Computed values

BaCa<sub>2</sub>Al<sub>9</sub> (R-3m), Al 2p3/2 by HSE06 hybrid DFT -> binding energy from the Fermi level 72.60 eV
SbS (P-3m1), S 2p core level, reference: 2H-TaS2, in space group 194 by r2SCAN meta-GGA -> binding energy from the Fermi level 161.73 eV, binding energy shift 0.92 eV, initial state part of the shift 1.13 eV, screening part of the shift -0.21 eV
Sc<sub>5</sub>Ge<sub>4</sub> (Pnma), Ge 3d, reference: germanium, in space group 227 by r2SCAN meta-GGA -> binding energy from the Fermi level 27.96 eV, binding energy shift -1.40 eV, initial state part of the shift -1.14 eV, screening part of the shift -0.26 eV
MAX-phase niobium gallium carbide, C 1s, reference: graphite, in space group 194 by r2SCAN meta-GGA -> binding energy from the Fermi level 282.98 eV, binding energy shift -1.42 eV, initial state part of the shift -0.25 eV, screening part of the shift -1.17 eV
Nb<sub>3</sub>Te<sub>4</sub> (P6<sub>3</sub>/m), Te 3d, reference: NiTe2, in space group 164 by r2SCAN meta-GGA -> binding energy from the Fermi level 572.61 eV, binding energy shift -0.01 eV, initial state part of the shift -0.53 eV, screening part of the shift 0.53 eV
L12 Pt<sub>3</sub>Ga, Ga 2p, reference: gallium, in space group 64 by r2SCAN meta-GGA -> binding energy from the Fermi level 1116.48 eV, binding energy shift 0.08 eV, initial state part of the shift -0.31 eV, screening part of the shift 0.39 eV
Ti<sub>2</sub>GeSi<sub>3</sub> (C222<sub>1</sub>), Si 2p, reference: silicon, in space group 227 by r2SCAN meta-GGA -> binding energy from the Fermi level 98.80 eV, binding energy shift 0.01 eV, initial state part of the shift 0.42 eV, screening part of the shift -0.42 eV
filled skutterudite YRu<sub>4</sub>P<sub>12</sub>, Ru 3d5/2 by HSE06 hybrid DFT -> binding energy from the Fermi level 277.76 eV
V3Sn (Pm-3n), V 2p core level, reference: vanadium, in space group 229 by r2SCAN meta-GGA -> binding energy from the Fermi level 511.99 eV, binding energy shift -0.11 eV, initial state part of the shift 0.15 eV, screening part of the shift -0.26 eV
TiNiIrZn (I-4m2), Zn 2p, reference: zinc, in space group 194 by r2SCAN meta-GGA -> binding energy from the Fermi level 1021.14 eV, binding energy shift -0.66 eV, initial state part of the shift -0.58 eV, screening part of the shift -0.08 eV
Ti<sub>7</sub>VN<sub>8</sub> (Fm-3m), Ti 2p, reference: titanium, in space group 194 by r2SCAN meta-GGA -> binding energy from the Fermi level 454.81 eV, binding energy shift 1.01 eV, initial state part of the shift 1.10 eV, screening part of the shift -0.09 eV
TiRu<sub>3</sub>O<sub>8</sub> (Immm), Ru 3d, reference: ruthenium, in space group 194 by r2SCAN meta-GGA -> binding energy from the Fermi level 280.79 eV, binding energy shift 0.79 eV, initial state part of the shift 1.04 eV, screening part of the shift -0.24 eV
chalcopyrite CdSnAs2 (I-42d), Cd 3d core level, reference: cadmium, in space group 194 by r2SCAN meta-GGA -> binding energy from the Fermi level 404.50 eV, binding energy shift -0.70 eV, initial state part of the shift -1.10 eV, screening part of the shift 0.40 eV
Zr<sub>2</sub>Fe<sub>3</sub>Ge (P6<sub>3</sub>/mmc), Zr 3d, reference: zirconium, in space group 194 by r2SCAN meta-GGA -> binding energy from the Fermi level 178.83 eV, binding energy shift 0.03 eV, initial state part of the shift -0.14 eV, screening part of the shift 0.17 eV
YB<sub>6</sub> (yttrium hexaboride) (Pm-3m), B 1s, reference: ZrB2, in space group 191 by r2SCAN meta-GGA -> binding energy from the Fermi level 187.93 eV, binding energy shift 0.03 eV, initial state part of the shift -0.14 eV, screening part of the shift 0.17 eV
V<sub>8</sub>C<sub>7</sub> (P4<sub>3</sub>32), V 2p, reference: vanadium, in space group 229 by r2SCAN meta-GGA -> binding energy from the Fermi level 513.30 eV, binding energy shift 1.20 eV, initial state part of the shift 1.23 eV, screening part of the shift -0.03 eV